Calculated properties

When Mg on Al's site next to interstitial H in α-Al2O3 (R-3c) (charge +1, spin 1/2, about C1 symmetry, nucleus: Al with 6 O at 1.85 to 1.95 Å, 1.92 Å from the atom with the most spin) is calculated with PBEsol on HSE06 geometries (remark: this charge is never the stable one; the isotropic part lacks core polarization), the isotropic ²⁷Al hyperfine coupling a is -13.5 MHz and the axial ²⁷Al hyperfine coupling b (A∥ = a + 2b) is 0.74 MHz.